Computed values

| Crystal | Space group | Case | observed | Functional | Remark | Result |
|---|---|---|---|---|---|---|
| PtCeSb | F$\bar{4}$3m, cubic | - | - | r2SCAN | the magnetic order is undecided | max. atomic moment 0.91 μ_B; μ_0M_s 0.00 T; energy gain of the FM state over the most stable alternative spin configuration 0.0 meV per magnetic atom |
| Na2LiAlF6 | P21/c | - | - | HSE06 | - | calculated smallest direct gap 9.93 eV |
| Ga$_2$Y | P6/mmm, hexagonal | - | - | r2SCAN+rVV10 | - | ρ 6.13 g/cc; ΔE vs. competing phases -63 meV atom⁻¹; E$_{coh}$ 4.26 eV per atom; DOS at the Fermi level 0.36 per eV per atom |
| CuScSi(210) surface | Pnma, orthorhombic | - | - | r2SCAN | - | workfunction 4.14 eV |
| VCrLaCaO$_6$ | Pc, monoclinic | - | - | HSE06 | - | calculated bandgap energy 2.75 eV |
| AlMn$_2$ | I4/mmm, tetragonal | - | - | r2SCAN | - | shear modulus of elasticity 76 GPa; Young's modulus E 177 GPa |
| SnPtTe | P2$_1$3, cubic | - | - | HSE06 | - | net magnetic moment μ 0.00 Bohr magnetons per atom |
| AlB2-type manganese diboride(10$\bar{1}$1) surface | - | - | - | r2SCAN | - | surface energy σ 1.74 J/m² |
| In$_7$Pt$_2$Nd(118) surface | I4/mmm, tetragonal | - | - | r2SCAN+rVV10 | - | workfunction 4.04 eV |
| HoFeO3 | Pnma | - | ordered moment 7.25 μB (for Ho, 1.25 K), saturation magnetisation 0.00917 T (orthoferrite, weak net moment of canted antiferromagnet) | r2SCAN | 4f moments left out | max. atomic moment 3.80 μ_B; μ_0M_s 0.00 T; energy gain of the FM state over the most stable alternative spin configuration -280 meV per magnetic atom |
| Ir$_2$Ba$_4$O$_9$ | P$\bar{3}$m1, trigonal | - | - | PBEsol+DMFT at 600 K | - | magnetic-ion contribution to the states at the poorer edge of the DMFT gap (0 if there is no gap or a wide band sets it) 0.00 % |
| GaNi$_3$Sc$_3$(021) surface | Cmcm, orthorhombic | no spin | - | r2SCAN | - | surface energy σ 1.54 J/m² |
| PbSiF$_6$ (lead fluorosilicate) | R$\bar{3}$, rhombohedral | - | - | HSE06 | - | calculated bandgap energy 7.40 eV |
| Zn$_4$CuRh$_3$ | I4/mmm, tetragonal | - | - | r2SCAN | - | ρ 10.05 g/cc; ΔE vs. competing phases -2 meV atom⁻¹; E$_{coh}$ 3.68 eV per atom; DOS at the Fermi level 0.25 per eV per atom |
| Ca$_2$P$_2$Se$_6$ | P2$_1$/c, monoclinic | - | - | r2SCAN | - | net magnetic moment μ 0.00 Bohr magnetons per atom |
| BaBS$_3$ | P1, triclinic | - | - | r2SCAN | - | shear modulus of elasticity 12 GPa; Young's modulus E 32 GPa |
| Al$_2$Ti$_5$C$_3$ MAX phase | - | - | - | r2SCAN | - | shear modulus of elasticity 132 GPa; Young's modulus E 310 GPa |
| AlNb$_3$C$_2$ | P6$_3$/mmc, hexagonal | - | - | PBEsol | - | ρ 6.91 g/cc; ΔE vs. competing phases -11 meV atom⁻¹; DOS at the Fermi level 0.28 per eV per atom |
| pseudocubic Si3P4 | P-43m | (100) surface | - | r2SCAN | - | VBM depth below vacuum 5.34 eV |
| CLi2MnO7P | P-1 | - | - | PBEsol+DMFT at 600 K | - | DMFT fractional weight of one magnetic ion species in the states at the poorer gap edge 56 % |
| Ni$_5$Co$_2$Li | Fmm2, orthorhombic | - | - | r2SCAN+DMFT at 600 K with a fixed double counting | - | magnetic-ion contribution to the states at the poorer edge of the DMFT gap (0 if there is no gap or a wide band sets it) 0.00 %; mean persistent Co moment (DMFT) 0.83 μ_B |
| BiBO3 | P21/c | - | - | r2SCAN | - | ρ 6.77 g/cc; ΔE vs. competing phases -1 meV atom⁻¹; E$_{coh}$ 5.35 eV per atom |
| CuHg2GaS4 | I-4 | - | - | r2SCAN | - | E$_{form}$ -0.46 eV per atom |
| Cu3Mn4ThO12 | Im-3 | - | saturation moment per atom 0.645 μB (distorted perovskite, NaMn7O12 type, 4.2 K, magnetisation isotherms) | r2SCAN | - | net magnetic moment μ 0.55 Bohr magnetons per atom |